First-principles data

rhombohedral GeSb2Te4(0001)/trigonal Ho2O2Se(0001) / r2SCAN+rVV10 with HSE06 band edges (remark: 4f levels left out; this method missed its lab check) / VBM of the film relative to the substrate 0.14 eV / CBM of the film relative to the substrate -2.69 eV